* Al8P7As in P3m1: PET-OMat-S (machine-learned potential) Voigt–Reuss–Hill shear modulus 45.38 GPa, VRH Young's modulus 114.4 GPa, elastic stiffness coefficient c<sub>11</sub> 145.7 GPa, elastic stiffness coefficient c<sub>12</sub> 55.61 GPa, elastic stiffness coefficient c<sub>13</sub> 37.34 GPa, elastic stiffness coefficient c<sub>33</sub> 165.1 GPa
* V10CrMo in C2/m, No. 12: MACE-MPA-0 (machine-learned potential) Voigt–Reuss–Hill shear modulus 42.35 GPa, VRH Young's modulus 118.8 GPa, maximum zone-centre vibrational frequency of the computational cell 295.0 cm-1, formation energy referenced to the Cmmm phases of V<sub>5</sub>Cr and V<sub>5</sub>Mo 6.654 meV per atom, ν<sub>H</sub> 0.403, longitudinal acoustic velocity (polycrystalline average) 6.176 km s⁻¹
* Hg<sub>4</sub>CdTe<sub>5</sub> in I-4, no. 82: GGA-PBEsol Voigt–Reuss–Hill shear modulus 14.00 GPa, VRH Young's modulus 37.80 GPa, elastic stiffness coefficient c<sub>11</sub> 57.05 GPa, elastic stiffness coefficient c<sub>12</sub> 32.06 GPa, elastic stiffness coefficient c<sub>13</sub> 36.55 GPa, elastic stiffness coefficient c<sub>33</sub> 52.46 GPa; vs experiment: Hg0.8Cd0.2Te (alloy, F-43m): Young's modulus = 48.1 GPa (single crystal, (111) face, Bridgman-grown)
* AuLiP<sub>2</sub> in C2/m, no. 12: GGA-PBEsol Voigt–Reuss–Hill shear modulus 26.97 GPa, VRH Young's modulus 67.68 GPa, ν<sub>H</sub> 0.254, longitudinal acoustic velocity (polycrystalline average) 3.692 km s⁻¹, S-wave velocity of the polycrystalline material 2.119 km s⁻¹, Debye temperature Θ<sub>D</sub> from the average sound velocity 265.6 K
* AlGaScN<sub>3</sub> in P-3m1, no. 164: PET-OMAD-S (machine-learned potential) Voigt–Reuss–Hill shear modulus 156.3 GPa, VRH Young's modulus 380.8 GPa, elastic stiffness coefficient c<sub>11</sub> 459.5 GPa, elastic stiffness coefficient c<sub>12</sub> 123.3 GPa, elastic stiffness coefficient c<sub>13</sub> 88.10 GPa, elastic stiffness coefficient c<sub>33</sub> 509.3 GPa
* BiNa<sub>2</sub>Cs in Fm-3m, no. 225: SOGGA Voigt–Reuss–Hill shear modulus 9.50 GPa, VRH Young's modulus 24.00 GPa, elastic stiffness coefficient c<sub>11</sub> 33.96 GPa, elastic stiffness coefficient c<sub>12</sub> 8.36 GPa, elastic stiffness coefficient c<sub>44</sub> 7.77 GPa, ν<sub>H</sub> 0.263
* calcite LuBO3 in R-3c: PET-OMAD-S (machine-learned potential) Voigt–Reuss–Hill shear modulus 31.45 GPa, VRH Young's modulus 86.17 GPa, elastic stiffness coefficient c<sub>11</sub> 184.3 GPa, elastic stiffness coefficient c<sub>12</sub> 91.06 GPa, elastic stiffness coefficient c<sub>13</sub> 88.18 GPa, elastic stiffness coefficient c<sub>33</sub> 119.0 GPa
* SnGeS<sub>3</sub> in R-3, no. 148: rVV10 Voigt–Reuss–Hill shear modulus 15.63 GPa, VRH Young's modulus 41.00 GPa, elastic stiffness coefficient c<sub>11</sub> 84.77 GPa, elastic stiffness coefficient c<sub>12</sub> 46.23 GPa, elastic stiffness coefficient c<sub>13</sub> 28.02 GPa